Simulation summary

According to r2SCAN, an isolated Cu solute atom in Sc3GaN (#221) (remark: it replaces Ga; with a chemical potential of -2.04 eV for the replaced atom) has a solution energy relative to the elemental solute of -0.65 eV. According to r2SCAN, an isolated In solute atom in epsilon-Ag3Sn (remark: it replaces Sn; with a chemical potential of 0.0 eV for the replaced atom) has a solution energy relative to the elemental solute of -0.28 eV. At the r2SCAN level, an isolated Bi solute atom in Ti3Sb (#223) (remark: it replaces Sb; with a chemical potential of -1.78 eV for the replaced atom) shows a solution energy relative to the elemental solute of -0.72 eV. At the r2SCAN level, an isolated Al solute atom in monoclinic Ni4B3 (remark: it replaces Ni; with a chemical potential of -0.48 eV for the replaced atom) shows a solution energy relative to the elemental solute of -0.18 eV. According to r2SCAN, an isolated Cu solute atom in Co7NiSi16 (#225) (remark: it replaces Ni; with a chemical potential of -1.46 eV for the replaced atom) has a solution energy relative to the elemental solute of -0.10 eV. According to r2SCAN, an isolated Ag solute atom in ThRu2Si2 (#139) (remark: it replaces Ru; with a chemical potential of -1.35 eV for the replaced atom) has a solution energy relative to the elemental solute of 0.75 eV. At the r2SCAN level, an isolated Al solute atom in Heusler MgPd2Sb (remark: it replaces Sb; with a chemical potential of -0.37 eV for the replaced atom) shows a solution energy relative to the elemental solute of -1.36 eV. According to r2SCAN, an isolated Rh solute atom in alpha-CoSn3 (remark: it replaces Co; with a chemical potential of 0.0 eV for the replaced atom) has a solution energy relative to the elemental solute of -1.39 eV. At the r2SCAN level, an isolated Cu solute atom in A15 Nb3Al (remark: it replaces Al; with a chemical potential of -1.05 eV for the replaced atom) shows a solution energy relative to the elemental solute of 0.11 eV. At the r2SCAN level, a dilute Cu solute in Ba2Nb5O9 (P4/mmm) (remark: it replaces Nb; with a chemical potential of -0.64 eV for the replaced atom) shows a solution energy relative to the elemental solute of 2.06 eV. At the r2SCAN level, an isolated Pd solute atom in beta-Sn (remark: it replaces Sn) shows a solution energy relative to the elemental solute of -0.46 eV, a ΔV of -14.9 Å³ per solute atom and an E_bind of the solute with its most strongly bound neighboring vacancy of -0.17 eV. According to r2SCAN, a dilute Cu solute in hexagonal MnPtGa (P63/mmc) (remark: it replaces Pt; with a chemical potential of -1.49 eV for the replaced atom) has a solution energy relative to the elemental solute of -0.03 eV. At the r2SCAN level, an isolated Sr solute atom in YNi2Al3 (#191) (remark: it replaces Y; with a chemical potential of -0.92 eV for the replaced atom) shows a solution energy relative to the elemental solute of 0.54 eV. At the r2SCAN level, an isolated Si solute atom in Heusler Rh2CuSn (#225) (remark: it replaces Sn; with a chemical potential of -1.47 eV for the replaced atom) shows a solution energy relative to the elemental solute of -2.21 eV. According to r2SCAN, a dilute O solute on B's site in CrB-type VB (Cmcm) (remark: with a chemical potential of -1.53 eV for the replaced atom) has a solution energy relative to the elemental solute of -1.03 eV. According to r2SCAN, an isolated Bi solute atom in D022 TiAl3 (#139) (remark: it replaces Al; with a chemical potential of -0.31 eV for the replaced atom) has a solution energy relative to the elemental solute of 1.13 eV.